Calculated properties

Q: What does r²SCAN+rVV10 give for P21/c Hf0.5Zr0.5O2 with 6.25% of the cations replaced by Sm, charge-balanced by O vacancies at 1.56% site concentration (0 GPa, Hf15Zr15Sm2O63 quasirandom supercell, single configuration)?
A: The monoclinic angle β is 99.1 deg and the V per cation is 35.34 Å3.

Task: estimate the r²SCAN+rVV10 result for monoclinic (P21/c) ZrO2 with Al on 3.12% of the cation sites, Y on 3.12% of the cation sites and compensating vacancies on 1.56% of the O sites (stress-free, one quasi-random Zr30AlYO63 cell).
Answer: monoclinic angle β 99.3 deg and V per cation 34.96 Å3

Q: What does r²SCAN+rVV10 give for P21/c Hf0.5Zr0.5O2 with 18.8% of the cations replaced by Sc, charge-balanced by O vacancies at 4.69% site concentration (0 GPa, Hf13Zr13Sc6O61 quasirandom supercell, single configuration)?
A: The monoclinic angle β is 99.0 deg and the V per cation is 34.45 Å3.

Task: estimate the r²SCAN+rVV10 result for monoclinic (P21/c) Hf0.5Zr0.5O2 with La on 3.12% and Y on 3.12% of cation sites and compensating vacancies on 1.56% of O sites (0 GPa, Hf15Zr15LaYO63 quasirandom supercell, single configuration).
Answer: monoclinic angle β 98.9 deg and V per cation 35.09 Å3

Task: estimate the r²SCAN+rVV10 result for monoclinic (P21/c) HfO2 with Gd on 12.5% and Ge on 6.25% of cation sites and compensating vacancies on 3.12% of O sites (0 GPa, Hf26Gd4Ge2O62 quasirandom supercell, single configuration) (remark: a more distorted form of the stress-free monoclinic phase is lower).
Answer: monoclinic angle β 98.2 deg and V per cation 35.03 Å3

Task: estimate the r²SCAN+rVV10 result for baddeleyite-type (P21/c) Hf0.5Zr0.5O2 with Si substituting 6.25% of the cations and uncompensated vacancies on 1.56% of the O sites (0 GPa, Hf15Zr15Si2O63 quasirandom supercell, single configuration).
Answer: monoclinic angle β 99.5 deg and V per cation 34.40 Å3

Task: estimate the r²SCAN+rVV10 result for monoclinic (P21/c) HfO2 with Ba on 6.25% of the cation sites and Mo on 6.25% of the cation sites (stress-free, one quasi-random Hf28Ba2Mo2O64 cell).
Answer: monoclinic angle β 97.5 deg and V per cation 35.70 Å3

Q: What does r²SCAN+rVV10 give for monoclinic (P21/c) ZrO2 with Gd on 6.25% and Ce on 3.12% of cation sites and compensating vacancies on 1.56% of O sites (0 GPa, Zr29Gd2CeO63 quasirandom supercell, single configuration)?
A: The monoclinic angle β is 98.6 deg and the V per cation is 35.58 Å3.

Task: estimate the r²SCAN+rVV10 result for P21/c Hf0.5Zr0.5O2 with 18.8% of the cations replaced by Tm, charge-balanced by O vacancies at 4.69% site concentration (0 GPa, Hf13Zr13Tm6O61 quasirandom supercell, single configuration).
Answer: monoclinic angle β 98.7 deg and V per cation 35.46 Å3

Q: What does r²SCAN+rVV10 give for m-ZrO2 (P21/c) (in-plane lattice fixed to the polar phase's (101) plane at -3% biaxial strain, most stable orientation of this phase) (remark: the monoclinic phase is strongly distorted)?
A: The monoclinic angle β is 96.9 deg, the V per cation is 34.90 Å3 and the average in-plane stress (positive = tensile, negative = compressive) is -3.5 GPa.

Task: estimate the r²SCAN+rVV10 result for monoclinic (P21/c) Hf0.5Zr0.5O2 with Ga on 6.25% of the cation sites and Ta on 6.25% of the cation sites (stress-free, one quasi-random Hf14Zr14Ga2Ta2O64 cell).
Answer: monoclinic angle β 99.0 deg and V per cation 34.30 Å3

Q: What does r²SCAN+rVV10 give for monoclinic (P21/c) ZrO2 with N on 1.56% of the anion sites and F on 1.56% of the anion sites (Zr32O62NF cell at its equilibrium lattice parameters)?
A: The monoclinic angle β is 99.3 deg and the V per cation is 35.16 Å3.

Task: estimate the r²SCAN+rVV10 result for ZrO2:Ca,Mo (3.12 and 3.12 cat%, respectively) in the monoclinic P21/c phase (0 GPa, Zr30CaMoO64 quasirandom supercell, single configuration).
Answer: monoclinic angle β 99.1 deg and V per cation 35.00 Å3

Q: What does r²SCAN+rVV10 give for P21/c HfO2 with 6.25% of the cations replaced by Y, charge-balanced by O vacancies at 1.56% site concentration (film constrained in plane to the (001) net of the polar phase, biaxially strained by +1%, own lowest-energy orientation, alloy modeled by one Hf30Y2O63 SQS)?
A: The monoclinic angle β is 98.9 deg, the V per cation is 34.76 Å3 and the average in-plane stress (positive = tensile, negative = compressive) is 3.3 GPa.

Task: estimate the r²SCAN+rVV10 result for Hf0.5Zr0.5O2:Ga,Nb (12.5 and 12.5 cat%, respectively) in the monoclinic P21/c phase (0 GPa, Hf12Zr12Ga4Nb4O64 quasirandom supercell, single configuration).
Answer: monoclinic angle β 98.5 deg and V per cation 33.93 Å3

Task: estimate the r²SCAN+rVV10 result for monoclinic (P21/c) Hf0.5Zr0.5O2 with Al on 6.25% and Gd on 6.25% of cation sites and compensating vacancies on 3.12% of O sites (0 GPa, Hf14Zr14Al2Gd2O62 quasirandom supercell, single configuration) (remark: a more distorted form of the stress-free monoclinic phase is lower).
Answer: monoclinic angle β 99.9 deg and V per cation 34.85 Å3

Task: estimate the r²SCAN+rVV10 result for monoclinic (P21/c) ZrO2 with La on 6.25% and Al on 6.25% of cation sites and compensating vacancies on 3.12% of O sites (0 GPa, Zr28La2Al2O62 quasirandom supercell, single configuration).
Answer: monoclinic angle β 98.1 deg and V per cation 35.08 Å3

Q: What does r²SCAN+rVV10 give for HfO2:Y,Ta (12.5 and 12.5 cat%, respectively) in the monoclinic P21/c phase (0 GPa, Hf24Y4Ta4O64 quasirandom supercell, single configuration)?
A: The monoclinic angle β is 99.1 deg and the V per cation is 34.56 Å3.

Task: estimate the r²SCAN+rVV10 result for monoclinic (P21/c) HfO2 with Y on 12.5% of the cation sites and Nb on 12.5% of the cation sites (stress-free, one quasi-random Hf24Y4Nb4O64 cell).
Answer: monoclinic angle β 99.1 deg and V per cation 34.60 Å3

Task: estimate the r²SCAN+rVV10 result for ZrO2:Al,W (12.5 and 6.25 cat%, respectively) in the monoclinic P21/c phase (0 GPa, Zr26Al4W2O64 quasirandom supercell, single configuration).
Answer: monoclinic angle β 98.4 deg and V per cation 34.26 Å3

Q: What does r²SCAN+rVV10 give for monoclinic (P21/c) ZrO2 with Y on 3.12% of the cation sites and F on 1.56% of the anion sites (stress-free, one quasi-random Zr31YO63F cell)?
A: The monoclinic angle β is 99.1 deg and the V per cation is 35.26 Å3.

Task: estimate the r²SCAN+rVV10 result for monoclinic (P21/c) HfO2 with Co on 9.38% of the cation sites and compensating vacancies on 4.69% of the O sites (stress-free, one quasi-random Hf29Co3O61 cell).
Answer: monoclinic angle β 99.3 deg, V per cation 34.03 Å3 and overall spin moment of the cell obtained from a parallel-spin initial guess 9 Bohr magnetons

Q: What does r²SCAN+rVV10 give for HfO2:La,W (12.5 and 6.25 cat%, respectively) in the monoclinic P21/c phase (0 GPa, Hf26La4W2O64 quasirandom supercell, single configuration) (remark: the monoclinic phase is strongly distorted)?
A: The monoclinic angle β is 96.4 deg and the V per cation is 36.20 Å3.

Q: What does r²SCAN+rVV10 give for monoclinic ZrO2 (space group P21/c) in which yttrium substitutes for 6.25% of the cations, filling one by one consecutive cation layers normal to b of the polar phase, and 1.56% of the oxygen sites are left empty to compensate (Zr30Y2O63 cell at its equilibrium lattice parameters)?
A: The monoclinic angle β is 99.1 deg and the V per cation is 35.38 Å3.

Task: estimate the r²SCAN+rVV10 result for HfO2:In,Ta (3.12 and 3.12 cat%, respectively) in the monoclinic P21/c phase (0 GPa, Hf30InTaO64 quasirandom supercell, single configuration).
Answer: monoclinic angle β 99.2 deg and V per cation 34.22 Å3

Q: What does r²SCAN+rVV10 give for monoclinic (P21/c) ZrO2 with Al on 9.38% of the cation sites and V on 9.38% of the cation sites (stress-free, one quasi-random Zr26Al3V3O64 cell)?
A: The monoclinic angle β is 97.8 deg and the V per cation is 34.29 Å3.

Task: estimate the r²SCAN+rVV10 result for monoclinic (P21/c) Hf0.5Zr0.5O2 with Al on 6.25% and Ga on 6.25% of cation sites and compensating vacancies on 3.12% of O sites (0 GPa, Hf14Zr14Al2Ga2O62 quasirandom supercell, single configuration).
Answer: monoclinic angle β 99.1 deg and V per cation 34.09 Å3

Task: estimate the r²SCAN+rVV10 result for monoclinic (P21/c) ZrO2 with Nb on 3.12% of the cation sites and N on 1.56% of the anion sites (stress-free, one quasi-random Zr31NbO63N cell).
Answer: monoclinic angle β 99.2 deg and V per cation 34.97 Å3

Q: What does r²SCAN+rVV10 give for m-HfO2 (P21/c) (at its own relaxed lattice constants)?
A: The monoclinic angle β is 99.3 deg and the V per cation is 34.25 Å3.

Q: What does r²SCAN+rVV10 give for monoclinic (P21/c) Hf0.5Zr0.5O2 with Y on 12.5% and Ti on 6.25% of cation sites and compensating vacancies on 3.12% of O sites (0 GPa, Hf13Zr13Y4Ti2O62 quasirandom supercell, single configuration)?
A: The monoclinic angle β is 99.2 deg and the V per cation is 34.99 Å3.

Q: What does r²SCAN+rVV10 give for m-Hf0.5Zr0.5O2 (P21/c) (film constrained in plane to the (011) net of the polar phase, biaxially strained by -2%, own lowest-energy orientation, alloy modeled by one Hf16Zr16O64 SQS)?
A: The monoclinic angle β is 96.6 deg, the V per cation is 35.35 Å3 and the average in-plane stress (positive = tensile, negative = compressive) is 4.3 GPa.

Q: What does r²SCAN+rVV10 give for Ce-doped monoclinic Hf0.5Zr0.5O2 (P21/c) with 12.5% of cation sites substituted (film constrained in plane to the (001) net of the polar phase, biaxially strained by 0%, own lowest-energy orientation, alloy modeled by one Hf14Zr14Ce4O64 SQS)?
A: The monoclinic angle β is 98.3 deg, the V per cation is 35.36 Å3 and the average in-plane stress (positive = tensile, negative = compressive) is -1.1 GPa.